HISS run on PbSe2 [Pa-3] finished: calculated band gap = 1.17 eV
SCAN+rVV10 run on AlTaZrC [#186] finished: calculated band gap = 0.00 eV